DFT results

Crystal & Symmetry & System & Method & Remark & Result \\
\hline
calcium cadmium oxide Ca3CdO4 & Cmmm & uniaxial [100] strain of -1.5%, laterally clamped & DFT (PBEsol) & - & average distance from each atom to its closest neighbor 2.349 Å; shortest bond length from Ca to its first coordination sphere 2.338 Å; longest center-to-vertex distance in the Ca coordination polyhedron 2.378 Å \\
Cs2LiBiBr6 & P4/mmm & on the lattice of Cs2LiBiI6 & DFT (PBEsol) & - & average distance from each atom to its closest neighbor 3.098 Å; avg. NN distance at the Br site (2 neighbors) 3.023 Å \\
MnIrGa2 & P4/mmm & +1% uniaxial strain along [100], other dimensions held & DFT (PBEsol) & - & average distance from each atom to its closest neighbor 2.604 Å; shortest bond length from Ir to its first coordination sphere 2.612 Å; longest center-to-vertex distance in the Ir coordination polyhedron 3.241 Å \\
TiMoN2 & P3m1 & -3% biaxial strain in the (0001) plane, other dimensions held & DFT (PBE) & - & average distance from each atom to its closest neighbor 2.109 Å; shortest bond length from Ti to its first coordination sphere 2.088 Å; longest center-to-vertex distance in the Ti coordination polyhedron 2.138 Å \\
indium silver telluride InAgTe2 & P-42_1m & +4.5% biaxial strain in (100), no Poisson relaxation & DFT (r2SCAN) & - & average distance from each atom to its closest neighbor 2.875 Å; shortest bond length from In to its first coordination sphere 3.018 Å; longest center-to-vertex distance in the In coordination polyhedron 3.236 Å \\
Ba2SrTi3O9 & Amm2 & -1.6% biaxial strain in the (001) plane & DFT (PBEsol) & doubtful: the cell may not be fully relaxed & average distance from each atom to its closest neighbor 2.062 Å; shortest bond length from Ti to its first coordination sphere 1.872 Å; longest center-to-vertex distance in the Ti coordination polyhedron 2.104 Å \\
Mn-Ag compound MnAg & R-3m & at the lattice parameters of MnCu & DFT (PBEsol) & - & average distance from each atom to its closest neighbor 2.442 Å; avg. NN distance at the Ag site (12 neighbors) 2.494 Å \\
TaBiP2O10 & Pm & at the lattice parameters of TaBiV2O10 & DFT (PBE) & - & average distance from each atom to its closest neighbor 1.733 Å; avg. NN distance at the P site (2 neighbors) 1.516 Å \\
AgHgAsS3 & Cc & +1% biaxial strain in (001), no Poisson relaxation & DFT (PBE) & - & average distance from each atom to its closest neighbor 2.382 Å; shortest bond length from As to its first coordination sphere 2.287 Å; longest center-to-vertex distance in the As coordination polyhedron 2.336 Å \\
Ru-Cu-Al compound RuCuAl2 & Cmmm & -1.5% biaxial strain in (100), no Poisson relaxation & DFT (PBEsol) & - & average distance from each atom to its closest neighbor 2.527 Å; shortest bond length from Ru to its first coordination sphere 2.509 Å; longest center-to-vertex distance in the Ru coordination polyhedron 3.005 Å \\
hexagonal Na3Sb & - & +1.5% biaxial strain in (0001), no Poisson relaxation & DFT (PBEsol) & - & average distance from each atom to its closest neighbor 3.121 Å; shortest bond length from Sb to its first coordination sphere 3.108 Å; longest center-to-vertex distance in the Sb coordination polyhedron 3.488 Å \\
calcium manganese selenide CaMnSe3 & I4/m & +1.5% biaxial strain in (110), no Poisson relaxation & DFT (PBE) & not the ground state; doubtful: the cell's symmetry or starting geometry may have kept it from a lower structure & average distance from each atom to its closest neighbor 2.648 Å; shortest bond length from Mn to its first coordination sphere 2.412 Å; longest center-to-vertex distance in the Mn coordination polyhedron 2.438 Å \\